Computed values

otherwise H-covered Si(001)-2×1 with unrebonded SB steps, reaction SiH2Cl2(g) → SiHCl2* + H* (dissociative adsorption) at two neighbouring atoms of a step's edge (bare Si and bare Si), 4.73 nm² cell / rev-vdW-DF2//r²SCAN+rVV10 (remark: not checked against measurements) / E_ads before reaction (negative = bound) -0.36 eV / product energy referenced to the separated reactants -2.40 eV
gaseous [Sn(OiPr)4]2 / PBE0-D3(BJ) / magnitude of the dipole moment 0.12 D / energy of the highest-lying occupied molecular orbital -7.41 eV / calculated HOMO–LUMO gap 6.18 eV / zero-point correction 2068.7 kJ mol⁻¹ / standard molar entropy at 298 K 1121 J/(mol K) / harmonic wavenumber of the most intense infrared absorption 1152 cm-1
isolated slab with 8 metal-atom layers built from bulk P21/c Hf0.5Zr0.5O2 in the (011) orientation, Hf and Zr in alternate planes, in-plane lattice relaxed, with areas as cut, bare / r²SCAN+rVV10 (remark: not checked against measurements) / average cation Bader charge in cation layer 1 from the surface (averaged over both surfaces) 2.59 e / average cation Bader charge in cation layer 2 from the surface (averaged over both surfaces) 2.65 e / average cation Bader charge in cation layer 3 from the surface (averaged over both surfaces) 2.66 e / average cation Bader charge in cation layer 4 from the surface (averaged over both surfaces) 2.66 e
4H-SiC(11-20) with an overlayer of SiO2, Si atom (bonded to 3 O at 1.58 to 1.76 Å and 1 C at 1.85 Å; 3.3 Å from the defect's centre; 0.8 Å into the amorphous SiO2 from the interface) at interstitial C (charge +2; 0.7 Å into the amorphous SiO2 from the interface) in a stack / HSE06 ΔSCF (remark: atoms' shifts narrowly missed their lab check; one small model of the interface; atoms move off their sites; the frozen core made Si's shifts 12% too large in test molecules; includes this model's interface dipole) / ΔE_B(Si 2p) relative to the mean E_B inside the 4H-SiC without the defect 3.37 eV
amorphous ternary oxide containing gallium and zinc in a mole ratio of 1 to 2, O atom (bonded to 4 Zn; 2.86 Å from the defect) at an O vacancy holding two H (charge 0; as two H on metals; the missing O was bonded to 1 Ga and 3 Zn; nearest metals Zn at 1.6 Å, Ga at 1.9 Å, Zn at 1.9 Å, Zn at 3.0 Å and Zn at 3.2 Å) / DFT-r2SCAN (remark: such values missed their lab check; a learned potential made the glass) / ¹⁷O quadrupole coupling constant (C_Q) 1.69 MHz / quadrupolar asymmetry 0.44
BuNH2 adsorbed on bare Cu(111), coverage 1.14 per nm², intact / vdW-DF2 / minimum N-Cu distance between adsorbate N and surface Cu 2.23 Å
Si-N cleavage reaction in silicon nitride wet etching by aqueous OH⁻ (model cluster Si(OH)3-NH2), no further explicit waters, etchant at 1 mol/L, associative path / r²SCAN-D4/SMD//B3LYP-D4 (remark: this method missed its lab check; with so few waters the separated reactants lie too high, so the etchant seems too reactive; ωB97M-V's Si-N barriers are far below those from measured etch rates) / largest free energy barrier at 25 °C measured from the reactants or any preceding minimum 83.6 kJ mol⁻¹ / log10 of the Eyring rate constant per bond (s⁻¹) at 25 °C and 1 M etchant -1.9
monoclinic ZrO2 [P21/c], Mo on Zr's site, net spin 2 μB at charge 0 and 3 μB at charge -1 / DD-r²SCAN / charge-state transition level (0/−1) referenced to the VBM 4.16 eV / charge-state transition level (0/−1) under the CBM 1.85 eV
amorphous InGaZnO4, nearest metal to an H on metal at an O vacancy holding two H (charge +2) / LAK on r²SCAN geometries (remark: such values missed their lab check; a learned potential made the glass; some sites include a lasting rearrangement of the glass) / magnitude of the strongest ⁷¹Ga NMR quadrupolar coupling C_Q among 6 such Ga sites 23.4 MHz / SD (1σ) of absolute ⁷¹Ga C_Q values (6 Ga sites) 5.0 MHz
amorphous SiO2 film surface with an areal OH density of 4.1/nm², reaction O-H* + Ru(EtCp)2 → O-Ru(EtCp)* + EtCpH (Ru(EtCp)2 = bis(ethylcyclopentadienyl)ruthenium) at a full inhibitor layer of butanoic acid (bound by nPrCOOH + OH* → C4H7O2* + H2O; 3.4 per nm²), less one molecule per cell,, 1.45 nm² cell / rev-vdW-DF2//r²SCAN+rVV10 (remark: not checked against measurements; one patch of a glass that a learned potential made; the separated products may be too high; the slab has a lower form) / reaction energy to the fully separated products, referenced to the separated reactants 1.65 eV
tetragonal (P42/nmc) phase of ZrO2 doped with Ga on 6.25% of cation sites, with 1.56% of the O sites vacant for charge compensation, clamped to the polar phase's (111) plane at 0% biaxial strain, in its own lowest orientation, one quasi-random Zr30Ga2O63 cell / r²SCAN+rVV10 / average effective coordination number of Ga 4.0 / mean interatomic distance from Ga to its bonded neighbors 1.896 Å / average effective coordination number of Zr 6.5 / mean interatomic distance from Zr to its bonded neighbors 2.147 Å / average effective coordination number of O 3.2 / mean interatomic distance from O to its bonded neighbors 2.128 Å
wurtzite Al0.75Sc0.25N doped with 12.5% Lu on the cation sites, stress-free, one quasi-random Al30Sc12Lu6N48 cell / DFT-HSE06 (remark: this method missed its lab check) / calculated energy band gap (counting any defect levels) 4.5 eV
TiCl/γ-TiAl(110) (Al-terminated) / r²SCAN+rVV10//rev-vdW-DF2 (remark: the same calculation in rev-vdW-DF2 missed its lab check; the energy of spin polarization is rev-vdW-DF2's; the slab's lower magnetic state isn't used) / E_form (ref. Ti(s), HCl(g), H2(g)) -1.76 eV
W(CO)6 on clean RuAl(110), coverage 1.00 per nm², intact / r²SCAN+rVV10 (remark: at best metastable, as a reacted form is lower in r2SCAN+rVV10) / minimum W-Al distance between adsorbate W and surface Al 2.82 Å / minimum O-Ru distance between adsorbate O and surface Ru 2.17 Å / minimum C-Al distance between adsorbate C and surface Al 2.28 Å / minimum C-Ru distance between adsorbate C and surface Ru 1.96 Å / maximum adsorption-induced W–C bond length change 0.239 Å / maximum adsorption-induced C–O bond length change 0.099 Å
amorphous In-Ga oxide (In:Ga = 2:1), O atom (bonded to 3 In and 1 Ga; 3.08 Å from the defect) at interstitial H (charge +1; as a hydroxyl; nearest metals Ga at 2.4 Å, In at 2.7 Å, Ga at 2.8 Å, Ga at 3.0 Å and In at 3.2 Å) / DFT-r2SCAN (remark: such values missed their lab check; a learned potential made the glass) / ¹⁷O quadrupole coupling constant (C_Q) 2.65 MHz / quadrupolar asymmetry 0.15
H2 dissociation (H2* → 2 H*) on Ru(0001) with 2.0 preadsorbed CH2CHCHCH2 per nm², 1.02 nm² cell / rev-vdW-DF2 (remark: this method missed its lab check on clean surfaces' barriers; an adsorbed state may be short-lived) / transition-state energy relative to the adsorbed reactant 0.04 eV
oxygen vacancy in amorphous In–Ga–Zn–O (In:Ga:Zn = 1:1:2), 162-atom sample no. 4 / DFT-r2SCAN (remark: a learned potential made the glass; not checked against measurements; corrected for the glass's own relaxation) / percolation barrier for migration, referenced to the deepest site, charge +2 1.09 eV
zinc blende InP, Li-on-In substitution / DFT-HSE06 (remark: a further charge may be stable) / most positive stable charge state 0.00 e / q_min (lowest stable charge state) -2 e
the aqueous equilibrium [TiO(OH)4]²⁻ + HF ⇌ [TiOF(OH)3]²⁻ + H2O / PBE0-D3(BJ)/SMD//B3LYP-D4 with 12 explicit outer waters (remark: not checked against measurements, and ωB97M-V/SMD's mean absolute error on binding constants is 1.8 log units) / decimal logarithm of the equilibrium constant K at 25 °C 8.5
GaN(0001) slab with its topmost Ga atoms present as 75% Ga–OH and 25% Ga–H2O, band of the bend of OH bonded to Ga (mixed with the wag of OH2 bonded to Ga; the higher in wavenumber of 2 such; 7 modes per cell), 1.0 nm² cell / DFT-PBEsol (remark: not checked against measurements; the slab has an unscreened polarization field) / I_IR per cell (E ⊥ surface) 87 km/mol
zinc blende GaAs [F-43m, cubic], Fe interstitial, charge +1, 3 unpaired electrons / r²SCAN + T-matrix (remark: not checked against measurements; the defect's scattering is probably a little low; a weak resonance can come from the cell's size; leaves out scattering by the defect's spin or reorientation) / phonon-scattering resonance frequency f_res 1.4 THz
cyclic surface species cyclo[CCCHCHCH] on the mixed aluminum/cobalt-terminated CoAl(110) face / RPBE//rev-vdW-DF2 (remark: the same calculation in rev-vdW-DF2 missed its lab check) / formation energy ΔE_f with respect to gaseous CH4 and H2 7.27 eV
reaction SiHCl2(g) + e⁻ → SiCl2(g) + H⁻(g) / ωB97M-V//ωB97X-D3(BJ) (remark: not checked against measurements) / thermochemical onset at 0 K 1.08 eV
hydroxylated (0001) slab of wurtzite ZnO (bridging OH: 5.6 nm⁻²), O atom (bonded to Mo, and to Zn of the surface) of intact adsorbed MoO2Cl2, coverage 0.92 per nm² / PBEsol ΔSCF on r²SCAN+rVV10 geometries (remark: not checked against measurements; the slab has an unscreened polarization field; partly dissociated, with a bond stretched by over 18%; a bond of the surface opens) / O 1s core-level shift with respect to Mo-bound O in gaseous MoO2Cl2 -4.46 eV